First-principles data

Task: estimate the r2SCAN meta-GGA result for Na3LiRu2O6 (space group C2/m).
Answer: E_form -1.59 eV atom⁻¹

Q: What does r2SCAN+rVV10 give for GeBr₂ (space group P2₁/c)?
A: The E_form is -0.56 eV atom⁻¹.